Computed values

Formula & Symmetry & Case & Functional & Remark & Result \\
\hline
amorphous IrAl & - & melt-quenched & r2SCAN on PBEsol geometries & a learned potential made the glass & rough Ir-derived fraction of the atom-projected DOS at the Fermi level 94 %; rough Al-derived fraction of the atom-projected DOS at the Fermi level 6 % \\
nickel monosilicide & Pnma & random distribution of interstitial carbon, 6.2 per 100 host sites, initial site from a DFT search & r2SCAN on PBEsol geometries & the interstitials may not be on their most stable site; a cell changed shape, which a film might not allow; not fully relaxed & estimated relative weight of Ni states in the Fermi-level PDOS 80 %; estimated relative weight of Si states in the Fermi-level PDOS 16 %; estimated relative weight of C states in the Fermi-level PDOS 4 % \\
zirconium monosilicide & Cmcm & randomly distributed Si vacancies, 12% of Si sites, equivalent to 6.2 per 100 total lattice sites & r2SCAN on PBEsol geometries & - & estimated relative weight of Zr states in the Fermi-level PDOS 93 %; estimated relative weight of Si states in the Fermi-level PDOS 7 % \\
rhodium metal & Fm-3m & phosphorus atoms randomly occupying rhodium lattice sites, N$_{defects}$/N$_{sites}$ = 5.8/100 & r2SCAN on PBEsol geometries & - & estimated relative weight of Rh states in the Fermi-level PDOS 100 %; estimated relative weight of P states in the Fermi-level PDOS 0.0 % \\
amorphous Ti36Al54C10 & - & melt-quenched & r2SCAN on PBEsol geometries & some light atoms bonded to each other; a learned potential made the glass & rough Ti-derived fraction of the atom-projected DOS at the Fermi level 89 %; rough Al-derived fraction of the atom-projected DOS at the Fermi level 9 %; rough C-derived fraction of the atom-projected DOS at the Fermi level 2 % \\
amorphous OsSi & - & melt-quenched & r2SCAN on PBEsol geometries & not fully relaxed; a learned potential made the glass & rough Os-derived fraction of the atom-projected DOS at the Fermi level 92 %; rough Si-derived fraction of the atom-projected DOS at the Fermi level 8 % \\
PtSi & Pnma & randomly placed Pt atoms on Si sites, 6.0 per 100 lattice sites, or 12% of the Si sites & r2SCAN on PBEsol geometries & the perfect host distorts too; a cell changed shape, which a film might not allow & estimated relative weight of Si states in the Fermi-level PDOS 15 %; estimated relative weight of Pt states in the Fermi-level PDOS 85 % \\
TiN & Fm-3m & randomly placed H atoms on N sites, 5.8 per 100 lattice sites, or 12% of the N sites & r2SCAN on PBEsol geometries & - & estimated relative weight of Ti states in the Fermi-level PDOS 91 %; estimated relative weight of N states in the Fermi-level PDOS 9 %; estimated relative weight of H states in the Fermi-level PDOS 0.0 % \\
LiAl$_{3}$ & Pm-3m & anti-site disordering, long-range order parameter S = 0.00, with 1 fully ordered and 0 fully disordered & r2SCAN on PBEsol geometries & - & estimated relative weight of Li states in the Fermi-level PDOS 17 %; estimated relative weight of Al states in the Fermi-level PDOS 83 % \\
Ta2N & P-3m1 & randomly placed C atoms on N sites, 6.1 per 100 lattice sites, or 18% of the N sites & r2SCAN on PBEsol geometries & - & estimated relative weight of Ta states in the Fermi-level PDOS 95 %; estimated relative weight of N states in the Fermi-level PDOS 4 %; estimated relative weight of C states in the Fermi-level PDOS 1 % \\
tantalum mononitride & Fm-3m & hydrogen atoms randomly occupying nitrogen lattice sites, 12% of N sites, equivalent to 5.8 per 100 total lattice sites & r2SCAN on PBEsol geometries & the perfect host distorts too & estimated relative weight of Ta states in the Fermi-level PDOS 88 %; estimated relative weight of N states in the Fermi-level PDOS 12 %; estimated relative weight of H states in the Fermi-level PDOS 0.0 % \\
iridium & Fm-3m & random distribution of interstitial carbon, N$_{defects}$/N$_{sites}$ = 12.0/100 & r2SCAN on PBEsol geometries & - & estimated relative weight of Ir states in the Fermi-level PDOS 100 %; estimated relative weight of C states in the Fermi-level PDOS 0.0 % \\
titanium & P6$_{3}$/mmc & aluminum atoms randomly occupying titanium lattice sites, N$_{defects}$/N$_{sites}$ = 3.1/100 & r2SCAN on PBEsol geometries & - & estimated relative weight of Ti states in the Fermi-level PDOS 100 %; estimated relative weight of Al states in the Fermi-level PDOS 0.0 % \\
Al$_{3}$Pd$_{2}$ & P-3m1 & aluminum atoms randomly occupying palladium lattice sites, 15% of Pd sites, equivalent to 6.0 per 100 total lattice sites & r2SCAN on PBEsol geometries & - & estimated relative weight of Al states in the Fermi-level PDOS 29 %; estimated relative weight of Pd states in the Fermi-level PDOS 71 % \\
amorphous CaSi$_{2}$ (a-CaSi$_{2}$) & - & quenched from the melt & r2SCAN on PBEsol geometries & a learned potential made the glass & rough Ca-derived fraction of the atom-projected DOS at the Fermi level 33 %; rough Si-derived fraction of the atom-projected DOS at the Fermi level 67 % \\
VSi2 & P6222 & randomly placed V vacancies, 12.2 per 100 lattice sites, or 37% of the V sites & r2SCAN on PBEsol geometries & - & estimated relative weight of V states in the Fermi-level PDOS 76 %; estimated relative weight of Si states in the Fermi-level PDOS 24 % \\
dinickel silicide & Pnma & random distribution of interstitial oxygen, N$_{defects}$/N$_{sites}$ = 12.0/100 & r2SCAN on PBEsol geometries & a cell changed shape, which a film might not allow; not fully relaxed & estimated relative weight of Si states in the Fermi-level PDOS 6 %; estimated relative weight of Ni states in the Fermi-level PDOS 90 %; estimated relative weight of O states in the Fermi-level PDOS 4 % \\
cobalt aluminide & Pm-3m & random distribution of interstitial oxygen, N$_{defects}$/N$_{sites}$ = 2.8/100 & r2SCAN on PBEsol geometries & the interstitials may not be on their most stable site & estimated relative weight of Co states in the Fermi-level PDOS 99 %; estimated relative weight of Al states in the Fermi-level PDOS 0.0 %; estimated relative weight of O states in the Fermi-level PDOS 0.0 % \\
tantalum monocarbide & Fm-3m & ruthenium atoms randomly occupying tantalum lattice sites, 24% of Ta sites, equivalent to 12.0 per 100 total lattice sites & r2SCAN on PBEsol geometries & - & estimated relative weight of Ta states in the Fermi-level PDOS 55 %; estimated relative weight of C states in the Fermi-level PDOS 15 %; estimated relative weight of Ru states in the Fermi-level PDOS 30 % \\
scandium trialuminide & Pm-3m & anti-site disordering, long-range order parameter S = 0.49, with 1 fully ordered and 0 fully disordered & r2SCAN on PBEsol geometries & - & estimated relative weight of Sc states in the Fermi-level PDOS 74 %; estimated relative weight of Al states in the Fermi-level PDOS 26 % \\
amorphous W$_{54}$Si$_{36}$N$_{10}$ (a-W$_{54}$Si$_{36}$N$_{10}$) & - & quenched from the melt & r2SCAN on PBEsol geometries & a learned potential made the glass & rough W-derived fraction of the atom-projected DOS at the Fermi level 92 %; rough Si-derived fraction of the atom-projected DOS at the Fermi level 6 %; rough N-derived fraction of the atom-projected DOS at the Fermi level 2 % \\
amorphous Rh35Si65 & - & melt-quenched & r2SCAN on PBEsol geometries & a learned potential made the glass & rough Rh-derived fraction of the atom-projected DOS at the Fermi level 71 %; rough Si-derived fraction of the atom-projected DOS at the Fermi level 29 % \\
Al2Ti & Cmmm & randomly placed Ti atoms on Al sites, 6.2 per 100 lattice sites, or 9% of the Al sites & r2SCAN on PBEsol geometries & run without spin, though such a defect may be magnetic & estimated relative weight of Ti states in the Fermi-level PDOS 94 %; estimated relative weight of Al states in the Fermi-level PDOS 6 % \\
RuAl & Pm-3m & randomly placed Ru vacancies, 6.1 per 100 lattice sites, or 12% of the Ru sites & r2SCAN on PBEsol geometries & - & estimated relative weight of Ru states in the Fermi-level PDOS 100 %; estimated relative weight of Al states in the Fermi-level PDOS 0.0 % \\